formula, case, method, remark, result
bare (001) face of TiSi2 in the C54 structure (Strukturbericht notation), "reaction Ru(dmbd)(CO)3 → Ru(dmbd)(CO)2* + CO* (Ru(dmbd)(CO)3 = tricarbonyl(2,3-dimethylbutadiene)ruthenium), 1.57 nm² cell", optB88-vdW//r2SCAN+rVV10, r2SCAN+rVV10 missed its lab check on barriers; other bonds change too; the slab has a lower form, E_a from the adsorbed state 0.42 eV; apparent activation energy relative to the separated reactants -2.41 eV
H-passivated Si(100)-2×1 with each dimer atom bonded to one H, "reaction Si-H* + Ru(EtCp)(dmpd) → Si-Ru(dmpd)* + EtCpH (with further changes of bonds; Ru(EtCp)(dmpd) = (2,4-dimethylpentadienyl)(ethylcyclopentadienyl)ruthenium), 1.18 nm² cell", optB88-vdW//r2SCAN+rVV10, r2SCAN+rVV10 missed its lab check on barriers; a lower path may exist; crowded by its periodic images; the saddle covers only part of the step, E_a from the adsorbed state 1.56 eV
"clean Si(001)-2×1, with one As atom in the nearest like top site that isn't bonded to the site", "reaction PH3(g) → PH2* + H* (dissociative adsorption) at the two atoms of one dimer (bare Si and bare Si), 2.36 nm² cell", rev-vdW-DF2//r2SCAN+rVV10, r2SCAN+rVV10 missed its lab check on barriers; the adsorbed state is at another site, activation barrier from the adsorbed state 0.73 eV
otherwise H-covered Si(001)-2×1, "reaction BH2* + H* → BH* + H2(g) (elimination from an adsorbed fragment; the group's H leaves with the other site's H) at neighbouring atoms of two dimers in one row (Ge-BH2 and Ge-H), 2.36 nm² cell", RPBE//r2SCAN+rVV10, not checked against measurements; a lower path may exist; other bonds change too; the surface rearranged as it relaxed, reaction barrier 2.61 eV
clean platinum (111) surface, "reaction MoCl5 → MoCl4* + Cl* at a full inhibitor layer of acetic acid (bound by AcOH → C2H3O2* + ½ H2; 7.2 per nm²), 1.67 nm² cell", optB88-vdW//r2SCAN+rVV10, "not checked against measurements; a surface atom is drawn up, over an unknown barrier; an inhibitor lifts off the surface, over an unknown barrier; an unconfirmed saddle; includes a rearrangement of the surface; the adsorbed precursor is ionized, so this holds only at about one per cell; the inhibitors move aside, over an unknown barrier", E_a from the adsorbed state 2.04 eV
pristine (100) surface of TiN, "reaction SiMe3(NEt2) → C7H18NSi* + H* (by C-H scission, with the H going to the surface's N; SiMe3(NEt2) = (diethylamino)trimethylsilane), 1.16 nm² cell", r2SCAN+rVV10, this method missed its lab check on barriers, E_a from the adsorbed state 1.15 eV; apparent activation energy relative to the separated reactants 0.14 eV
"H-passivated GaN(0001), except at the reaction site", "reaction C2H5* + H* → C2H6(g) (recombinative desorption) at two neighbouring top atoms (Ga-C2H5 and Ga-H), H on three top atoms in four, 1.05 nm² cell", HSE06-D3(BJ)//r2SCAN+rVV10, r2SCAN+rVV10 missed its lab check on barriers, reaction barrier 2.57 eV; reverse activation energy from the adsorbed products 0.57 eV
bare IrO2(110), "etch step CF4(g) → CF3 (on 1 Ir and 1 O) + F (on 1 Ir) (CF4 breaking its C-F bond), 1.20 nm² cell", rev-vdW-DF2//r2SCAN+rVV10, not checked against measurements; a structure isn't fully relaxed, intrinsic activation energy (relative to the adsorbed reactant) 1.36 eV; E_TS relative to the separated reactants 1.04 eV; overall energy barrier (largest energy rise from any state to any later state) 1.36 eV
rutile TiO2(110) after surface fluorination to a terminal F coverage of 5.2/nm² and a bridging F coverage of 5.2/nm², "etch step *TiF2 + *O + HF(g) + HF(g) → *TiF2-F + *O-H + HF(g) (HF splitting its H-F bond over TiF2 and O, with a second HF as the proton's relay), at a site where one Ti atom starts bonded to O at 1.86, O at 1.90, O at 1.90, O at 2.02, F at 1.97, F at 1.97 Å, 1.15 nm² cell", HSE06-D3(BJ)//r2SCAN+rVV10, "not checked against measurements; sensitive to the slab's thickness; the surface is metastable, as it has a lower form", intrinsic activation energy (relative to the adsorbed reactant) 1.32 eV; E_TS relative to the separated reactants 0.74 eV; reverse activation energy from the adsorbed products 0.41 eV
α-cristobalite SiO2(101) surface with 4.9 single silanols/nm², "etch step (*CH2)SiF2(CH3) + HF(g) + NH3(g) → *CH3 + NH3(g) + SiF3(CH3)(g) (HF breaking the last Si-C back bond, with NH3 as the proton's relay), 1.63 nm² cell", rev-vdW-DF2//r2SCAN+rVV10, "r2SCAN+rVV10 missed its lab check on barriers; a higher saddle may lie on the way; a lower adsorbed state, with the proton already passed, may exist; the saddle covers only a later part of the step", energy barrier from the adsorbed reactants to the transition state 1.51 eV
amorphous Ta2O5 surface bearing 4.7 OH groups per nm², "reaction O-H* + AlEt3 → O-AlEt2* + C2H6 (first ligand exchange), 1.27 nm² cell", HSE06-D3(BJ)//r2SCAN+rVV10, r2SCAN+rVV10 missed its lab check on barriers; one patch of a glass that a learned potential made, activation barrier from the adsorbed state 0.45 eV; TS energy vs. separated reactants -1.73 eV; reverse activation energy from the adsorbed products 1.06 eV
otherwise bare Ge(001)-(2×1) strained −3.0% in plane, "reaction BH2* → BH* + H* (decomposition of an adsorbed fragment; the group's H moves to a surface Ge atom that is two bonds from its site, and its B atom bonds to a surface Ge atom that is bonded to its site) at the two atoms of one dimer (Ge-BH2 and Ge-H), 2.41 nm² cell", rev-vdW-DF2//r2SCAN+rVV10, r2SCAN+rVV10 missed its lab check on barriers; the surface rearranged as it relaxed, reaction barrier 1.53 eV; reverse reaction barrier 0.89 eV